Computed values

Q: What does PBEsol on HSE06 geometries give for a substitutional Sc impurity at the Hf site in zircon-type hafnium silicate (charge +1, spin 1, about C1 symmetry, nucleus: Hf with 8 O at 2.06 to 2.28 Å, 4.07 Å from the atom with the most spin) (remark: a lower, rearranged state exists; the isotropic part lacks core polarization)?
A: The isotropic ¹⁷⁷Hf hyperfine coupling a is -6.47 MHz and the axial ¹⁷⁷Hf hyperfine coupling b (A∥ = a + 2b) is -0.24 MHz.

Task: estimate the LAK on r²SCAN geometries result for an In atom (bonded to 5 O; 3.59 Å from the defect) at an O vacancy holding two H (charge 0; as two H on metals; the missing O was bonded to 1 In and 3 Zn; nearest metals Zn at 1.9 Å, Zn at 2.0 Å, In at 2.1 Å, Zn at 2.7 Å and Zn at 2.9 Å) in amorphous In-Zn oxide (In:Zn = 1:2) (remark: such values missed their lab check, which had only other elements; a learned potential made the glass).
Answer: quadrupole coupling C_Q of ¹¹⁵In 193 MHz

Task: estimate the r²SCAN+rVV10 result for a surface Ta atom (bonded to 5 N and H; 0.7 Å below the adsorbate-free surface's top heavy atom) beside intact adsorbed Sn(NMe2)4 on distorted cubic TaN(100) without adsorbates (coverage 0.65 per nm²) (remark: the thin slab distorts; the surface is metastable, as it has a lower form; at best metastable, as a reacted form is lower).
Answer: shortest bond length Ta-N 2.16 Å, longest bond length Ta-N 2.35 Å and bond length Ta-H 2.25 Å

Task: estimate the r²SCAN on HSE06 geometries result for a W–La defect pair (W_Hf–La_Hf) in monoclinic hafnium oxide (charge -2, spin 3/2, about C1 symmetry, nucleus: O with 3 Hf at 2.03 to 2.13 Å, 2.86 Å from the atom with the most spin).
Answer: quadrupole coupling eQVzz/h of ¹⁷O 2.29 MHz and net spin on the atom (in its Voronoi cell) 0.039 electrons

Q: What does rev-vdW-DF2 on r²SCAN+rVV10 geometries give for the reaction Si-H + H2 → Si-H + H2 of one molecule with one Si-H bond in hydrogenated amorphous silicon carbonitride (a-SiCN:H, 21 at.% H, Si46N32C26H28 cell) (at one 1.49 Å bond picked for a low transition state, with the attacked Si bonded to 1 H, 1 N and 2 C, and the leaving H to 1 Si) (remark: barely checked against measurements; the glass is a bond-switching model; other bonds change too; this glass's gap and easiest reactions may be those of defects; probably about 0.2 eV too low, to judge by coupled cluster on molecules)?
A: The transition-state energy (relative to the free gas and the empty glass) is 2.11 eV and the activation barrier (from the molecule's lowest state beside the bond) is 2.29 eV.

Q: What does r²SCAN + one-dimensional multiphonon theory with HSE06 coupling give for P on C's site next to interstitial C in 4H-SiC [P63mc] (on the hexagonal site of C, net spin 1 μB at charge 0 and 0 μB at charge -1) (remark: from an extrapolated curve; other routes probably dominate; such values missed their lab check badly, and real capture can be far faster)?
A: The direct multiphonon capture cross-section at 300 K (hole capture at charge -1) is 5.1e-23 cm².

Task: estimate the PBEsol on rescaled r²SCAN geometries result for an extra Br atom in amorphous Ta2N (mean over cells, without zero-point energy) (remark: not checked against measurements; a cell of the glass isn't fully settled; the settled glass's own saddles weren't calculated, which makes the barrier unsure; a most stable site has a host atom moved to another place, and a lower one may have been missed; an unconverged hop may be higher; a site's energy may be too low, if the glass itself settled; for H in metallic glasses such barriers are mostly above the measured ones; a learned potential made the glass).
Answer: activation energy of diffusion 3.94 eV

Task: estimate the hybrid DFT (HSE06) result for a H–Mg defect pair (H_i–Mg_Si) in low quartz (silica) (in its lowest form at each charge) (remark: the supercell may bias an open shell's anisotropy; not checked against measurements).
Answer: slope of the formation energy with tensile biaxial strain in the (001) plane (charge 0) -152 meV/%, slope of the formation energy with tensile strain under uniaxial stress along [100] (charge 0, minimum over orientations) -106 meV/% and slope of the formation energy with tensile strain under uniaxial stress along [100] (charge 0, maximum over orientations) -14 meV/%

Task: estimate the PBEsol on HSE06 geometries result for Mn on Ga's site next to interstitial F in wurtzite GaN [P63mc] (charge +1, spin 1, about Cs symmetry, nucleus: Ga with 4 N at 1.93 to 2.02 Å, 3.23 Å from the atom with the most spin) (remark: may be spin-contaminated).
Answer: quadrupole coupling eQVzz/h of ⁶⁹Ga 20.3 MHz and net spin on the atom (in its Voronoi cell) 0.011 electrons

Task: estimate the DFT (r2SCAN) result for cubic tantalum carbide [Fm-3m, cubic] (in shear on (001) along [110], other stresses relaxed) (remark: past the first instability in r2SCAN).
Answer: true shear stress (at 21% shear strain) 34.9 GPa, true shear stress (at 24.5% shear strain) 37.0 GPa, true shear stress (at 25.7% shear strain) 37.1 GPa, true shear stress (at 28% shear strain) 36.6 GPa and true shear stress (at 31.5% shear strain) 33.7 GPa

Q: What does harmonic transition-state theory on r²SCAN+rVV10//rev-vdW-DF2 give for the bond-breaking step CH3CH2I* → C2H5* + I* on iodine-precovered iridium (111), 4.8 I nm⁻² (1.03 nm² cell) (remark: the same calculation in rev-vdW-DF2 missed its lab check on clean surfaces' barriers; further bonds break past the saddle)?
A: The log10 of the forward rate constant in s⁻¹ (200 °C) is 10.2, the log10 of the forward rate constant in s⁻¹ (300 °C) is 10.6, the log10 of the forward rate constant in s⁻¹ (400 °C) is 10.9 and the log10 of the backward rate constant in s⁻¹ (300 °C, per site at unit coverages) is 4.5.

Q: What does transition-state theory with Eckart tunneling on PBE0-D3(BJ)//ωB97X-D3(BJ) give for the gas-phase oxidative addition of CH3CH2I to Cu(acac) to give Cu(C2H5)(acac)I (acac: acetylacetonate) (remark: the same calculation in ωB97M-V missed its lab check on rates; overstated, as the saddle lies below the reactants; may be far slower at low pressure; backside and radical paths weren't searched)?
A: The log10 of the rate constant in cm³ molecule⁻¹ s⁻¹ (100 °C, high-pressure limit) is -9.9, the log10 of the rate constant in cm³ molecule⁻¹ s⁻¹ (200 °C, high-pressure limit) is -10.7, the log10 of the rate constant in cm³ molecule⁻¹ s⁻¹ (300 °C, high-pressure limit) is -11.3 and the log10 of the rate constant in cm³ molecule⁻¹ s⁻¹ (400 °C, high-pressure limit) is -11.8.

Q: What does r²SCAN with half a core hole give for an O atom (neighbours Zn at 1.86 Å (which has 4 O), Zn at 1.90 Å (4 O), Zn at 1.91 Å (5 O)) in amorphous In-Zn-O with In:Zn = 1:5 (defect-free, quenched sample 6, rearranged to a lower form, 1 eV broadening, energy scale calibrated to ZnO's measured peak) (remark: not checked against measurements; a learned potential made the glass)?
A: The peak cross-section of the O K-edge absorption (1st of 4 peaks) is 0.94 Mb, the peak cross-section of the O K-edge absorption (2nd of 4 peaks) is 0.84 Mb, the peak cross-section of the O K-edge absorption (3rd of 4 peaks) is 0.83 Mb and the peak cross-section of the O K-edge absorption (4th of 4 peaks) is 0.48 Mb.

Q: What does HSE06 on r²SCAN+rVV10 geometries give for scandium-doped wurtzite ZnO (8.33% of the cation sites) with 4.17% compensating cation vacancies (stress-free, one quasi-random Zn42Sc4O48 cell, uniform polarization reversal through the layered hexagonal structure) (remark: not checked against measurements)?
A: The switching barrier is 73.2 meV per formula unit.

Q: What does RPBE//r²SCAN+rVV10 give for the ligand transfer F* + Al(CH3)3 → CH3* + AlF(CH3)2, which hands CH3 to a top In atom (originally bonded to 3 O and 3 F; already with 1 CH3 in place of as many F) on fluorinated bixbyite In2O3(111), F areal density 3.4 × 10¹⁴ cm⁻² (1.78 nm² cell) (remark: not checked against measurements; other bonds change too)?
A: The reaction energy (from the separated reactants to the separated products) is -0.16 eV, the reaction energy (from the separated reactants to the adsorbed products, before desorption) is -1.32 eV and the desorption energy of the gaseous product is 1.16 eV.

Q: What does RPBE give for Th diffusion along the coincidence interface of Ir(111) with Al-terminated α-Al2O3(0001) (matched at 3:1 surface cells, rotated by 30°, Al2O3 strained by -1.1% and -1.1%) (remark: the same calculation in r2SCAN missed its lab check; an idealized interface; the cell's two interfaces act on each other across the thin layer)?
A: The segregation energy from its most stable site in bulk Ir (negative if bound) is -3.06 eV.

Task: estimate the DFT (r2SCAN) result for gallium vacancy in the vicinity of the interface between a pseudomorphic Al0.5Ga0.5N layer and GaN(0001) (1.6 Å into the GaN from interface 2, the N face, (000-1), of GaN against Al0.5Ga0.5N, at a site bonded to 4 N) (remark: one site in one model; shallow levels aren't counted; the defect moves or rebonds away from this site).
Answer: stable charge with the Fermi level at the VBM of GaN 3 e and stable charge with the Fermi level at the CBM of GaN -3 e

Task: estimate the r²SCAN molecular dynamics result for the recoil ejection of CuH from the surface of initially adsorbate-free Cu(110) slab with H added at an areal density of 1.4 nm⁻² (kick along the outward normal to the group CuH as a whole with ligands that it shared with its neighbours, which has 7 Cu-Cu and 2 H-Cu bonds to the surface and whose Cu lies 0.51 Å below the highest atom, 0.72 nm² cell at 0 K, one trajectory after a recoil of 4.787 eV).
Answer: magnetic moment within the CuH's atomic spheres (at 151.06 fs) 0.00 μB and magnetic moment within the CuH's atomic spheres (at 195.06 fs) 0.00 μB

Task: estimate the DFT (r2SCAN) result for a P–P defect pair (P_In–P_In) in zinc-blende indium phosphide [F-43m, cubic] (charge -2, C1 symmetry, local vibrational mode: the 8th highest of 10 found about its light atoms, mostly of atoms other than the defect's P and P, in a phonon gap) (remark: its lab check passed, but had no case like this; further local modes may be missing).
Answer: harmonic wavenumber 254 cm-1

Q: What does optB88-vdW//rev-vdW-DF2 give for the reaction CH3CH2OH* → CH2CH2OH* + H* on Ru(0001) precovered with 1.3 dmpd per nm² (1.59 nm² cell, dmpd: 2,4-dimethylpentadienyl) (remark: the same calculation in rev-vdW-DF2 missed its lab check on clean surfaces' barriers; any barrier to entering the layer is left out)?
A: The energy of the transition state relative to the gas-phase reactant is -0.01 eV.

Q: What does LAK on r²SCAN geometries give for an O atom (bonded to 1 In, 1 Ga and 2 Zn at 1.84 to 2.15 Å) in amorphous InGaZnO_x (In/Ga/Zn molar ratio 2/1/3) (defect-free, quenched sample 7) (remark: such values missed their lab check; a learned potential made the glass)?
A: The quadrupole coupling C_Q of ¹⁷O is -2.31 MHz.

Q: What does DD-RSH-CAM give for a substitutional Pd impurity at the Al site in zinc-blende aluminum antimonide?
A: The distance from the Pd atom to its nearest neighbour, Sb (charge +1) is 2.58 Å, the displacement of the Pd atom from the lattice site (charge +1) is 0.22 Å, the distance from the Pd atom to its nearest neighbour, Sb (charge -1) is 2.57 Å, the displacement of the Pd atom from the lattice site (charge -1) is 0.02 Å, the distance from the Pd atom to its nearest neighbour, Sb (charge -2) is 2.59 Å and the displacement of the Pd atom from the lattice site (charge -2) is 0.02 Å.

Q: What does rev-vdW-DF2//r²SCAN+rVV10 give for the reaction Si2H6(g) + H* → Si2H5* + H2(g) (exchange with a surface group; the molecule's Si atom gives one of its own H atoms to the leaving group, and takes the surface's) at a surface Sn atom next to Ge on Ge(001)-2x1:H (2.56 nm² cell) (remark: not checked against measurements)?
A: The activation barrier (from the adsorbed state) is 2.07 eV, the transition-state energy (relative to the separated reactants) is 1.74 eV, the reverse barrier (from the adsorbed products) is 2.36 eV and the overall barrier (largest rise from any state to a later one, desorption included) is 2.07 eV.

Q: What does DFT (r2SCAN) give for a Ga–Zn defect pair (Ga_i–Zn_Ga) in beta-gallium oxide (charge +2, on the Ga site with 4 O at 1.84 to 1.87 Å, atom: O with 3 Ga at 1.87 to 2.18 Å and 1 Zn at 2.00 Å, 2.0 Å from the defect)?
A: The Bader charge of O (ground state) is -1.30 e and the change in the Bader charge of O (from the perfect crystal) is 0.00 e.

Task: estimate the DFT (r2SCAN) result for Mo at the Σ3 (112)[1-10] symmetric tilt grain boundary in bcc W (one solute atom per 0.74 nm²) (remark: this method missed its lab check).
Answer: segregation energy from a substitutional site in bulk W (negative if bound) (most stable site) -0.05 eV

Q: What does binary-encounter-Bethe (BEB) theory on G0W0 levels//ωB97X-D3(BJ) give for gaseous CH2=CHCN (name: acrylonitrile) (remark: not checked against measurements)?
A: The total electron-impact ionization cross section at 12 eV is 0.0892 Å², the total electron-impact ionization cross section at 15 eV is 0.697 Å², the total electron-impact ionization cross section at 20 eV is 2.34 Å², the total electron-impact ionization cross section at 30 eV is 4.96 Å², the total electron-impact ionization cross section at 50 eV is 7.31 Å² and the total electron-impact ionization cross section at 70 eV is 7.91 Å².

Task: estimate the HSE06 on r²SCAN geometries result for an O atom (bonded to 2 Ga and 1 Zn; 2.65 Å from the defect) at interstitial H (charge +1; as a hydroxyl; nearest metals Ga at 2.4 Å, Zn at 2.5 Å, Ga at 2.6 Å, Ga at 3.0 Å and Ga at 3.1 Å) in amorphous Ga-Zn-O with Ga:Zn = 2:1 (remark: such values missed their lab check; a learned potential made the glass).
Answer: quadrupole coupling C_Q of ¹⁷O 6.14 MHz

Task: estimate the DFT (PBEsol) result for La–Y co-doped polar o-phase HfO2 (Pca2_1) with La on 3.12% and Y on 3.12% of cation sites, compensated by vacancies on 1.56% of O sites (stress-free, one quasi-random Hf30LaYO63 cell, uniform polarization reversal with oxygen crossing the cation planes, through Pbcm) (remark: not checked against measurements).
Answer: switching barrier 154.9 meV per formula unit, energy of the reversed state relative to the start, with the dopants left in place -3.3 meV per formula unit and spontaneous polarization (half the charge switched along c) 66.4 μC/cm²

Q: What does HSE06 on r²SCAN geometries give for an O atom (bonded to 2 Ga and 1 Zn; 3.16 Å from the defect) at an O vacancy with one H 2.5 Å away (charge -1; as H on metal; the missing O was bonded to 1 Ga and 2 Zn; the metals nearest to the vacant site are Ga at 1.6 Å, Zn at 1.7 Å, Zn at 2.2 Å, Ga at 2.9 Å and Ga at 3.3 Å) in amorphous Ga-Zn oxide (Ga:Zn = 1:1) (remark: such values missed their lab check; a learned potential made the glass; metals trap two of the electrons)?
A: The quadrupole coupling C_Q of ¹⁷O is 5.01 MHz.

Task: estimate the HSE06 on r²SCAN geometries result for CdTe:Br (F-43m, N_Br = 9.0×10²⁰ cm⁻³, 6.25% of Te sites) (periodic array of neutral dopants, at the undoped r2SCAN+rVV10 lattice, no spin-orbit coupling) (remark: not checked against measurements; the Fermi level is uncertain; the sampled k-points may miss some valleys).
Answer: Fermi level above the conduction band edge 1.195 eV

Task: estimate the hybrid DFT (HSE06) result for Cl on O's site in amorphous In-Ga-Zn oxide (In:Ga:Zn = 10:1:1) (at an O site originally bonded to In at 2.15 Å, In at 2.15 Å, In at 2.21 Å, In at 2.21 Å) (remark: a learned potential made the glass; not checked against measurements; one site in one model).
Answer: Fermi level, counted upwards from the conduction band minimum, at which the ion takes two electrons and parts into a neutral O vacancy and a distant ion (charge +1) -0.07 eV

Q: What does DFT (r2SCAN) give for a substitutional P impurity at the S site in zinc-blende ZnS [F-43m, cubic] (net spin 1 μB at charge 0 and 0 μB at charge -1) (remark: such values missed their lab check)?
A: The effective phonon energy (charge 0, along the 0/-1 configuration coordinate) is 16 meV, the relaxation energy (charge -1, from the geometry of charge 0) is 0.31 eV, the Huang Rhys factor (charge -1, from the geometry of charge 0) is 13, the effective phonon energy (charge -1, along the 0/-1 configuration coordinate) is 20 meV and the emission width at 0 K (electron capture at charge 0) is 0.22 eV.